When Au1 Na1 P2 in #8 is calculated with GGA-PBEsol, the ⟨d_NN⟩ (Na site, 3-fold coordination) is 2.878 Å.